Calculated properties

r²SCAN gives Ti_Sc at the Σ11 (113)[1-10] symmetric tilt boundary in L1_2-ordered Al3Sc (solute at the most compressed Sc site of the GB, 1 atom per 1.11 nm²) (remark: not checked against measurements) a segregation energy from a substitutional site in bulk Al3Sc (negative if bound) of -0.11 eV.